First-principles data

Formula, Space group, Case, Functional, Remark, Defect formation enthalpy ΔHf [eV]
rhombohedral Ga4AlAs5, R3m, "Al_Ga^0 center (site 3 of 4), 40-atom cell, from the pure elements", r2SCAN, doubtful, -0.33
orthorhombic GaAl2PAs2, Imm2, "v_As^0 center, 30-atom cell, from the pure elements", PBE, -, 3.74
hexagonal CrTaS4, P-6m2, "Cr_Ta^0 center, 24-atom cell, from the pure elements", rev-vdW-DF2, -, 0.93
hexagonal Zr2RuC, P63/mmc, "v_C^0 center, 32-atom cell, from the pure elements", MACE-MPA-0 (machine-learned potential), -, 2.06
trigonal Sn3S5Se, P3m1, "v_S^0 center (site 2 of 5), 36-atom cell, from the pure elements", r2SCAN+D3(BJ), doubtful: it includes the strain energy of another functional's geometry, 2.11
trigonal InGa3Se2S2, P3m1, "Ga_In^0 center, 32-atom cell, from the pure elements", vdW-DF2, doubtful: it includes the strain energy of another functional's geometry, -0.63
tetragonal LiMnAs, P4/nmm, "Li_As^0 center, 24-atom cell, from the pure elements", r2SCAN, doubtful: it includes the strain energy of another functional's geometry, 4.37
NaKCl2, P4/mmm, "neutral Na vacancy, 32-atom cell, from the pure elements", r2SCAN, -, 5.12